{"compound": "the transition state of the gas-phase protolysis MoO2BrF + HF → MoO2F2 + HBr", "system": "singlet path", "method": "ωB97X-D3(BJ)", "Mo-Br distance (breaking bond) [Å]": 2.76, "Mo-Br Mayer bond order (breaking bond)": 0.52, "H-F distance (breaking bond) [Å]": 1.32, "H-F Mayer bond order (breaking bond)": 0.26, "Mo-F distance (forming bond) [Å]": 2.02, "Mo-F Mayer bond order (forming bond)": 0.49}
{"compound": "gas-phase reaction MoCl₄ + HBr → MoBrCl₃ + HCl", "method": "ωB97X-D3(BJ)", "Mo-Br distance (new bond in the first product) [Å]": 2.36, "Mo-Br Mayer bond order (new bond in the first product)": 1.15, "Hirshfeld charge on the Mo in the first product [e]": 0.58, "H-Cl distance (new bond in the second product) [Å]": 1.28, "H-Cl Mayer bond order (new bond in the second product)": 0.99}